Formula, Space group, Theory, Result
(C12H14N2)Cl2, P-1, HSE, theoretical minimum vertical gap between the valence and conduction bands 3.32 eV; theoretical Eg^SOC 3.28 eV
VPO4·2H2O, P2_1/c, r2SCAN+U, effective mass of electrons 8.30 m₀
CsRbAuBr, R3m, r2SCAN+rVV10, EFG Vzz (Cs) -2.35 ×10²¹ V/m²; asymmetry parameter η of the Cs EFG tensor 0.00; unsigned quadrupole coupling constant (QCC) of Cs 0.195 MHz; max. NQR freq. (Cs) 0.042 MHz; EFG Vzz (Rb) 0.56 ×10²¹ V/m²; asymmetry parameter η of the Rb EFG tensor 0.00
ZrTa3N6, P21/m, r²SCAN, perceptual lightness L* 63; CIELAB a* -1; b* coordinate in CIELAB colour space -7; C* (CIELAB color) 7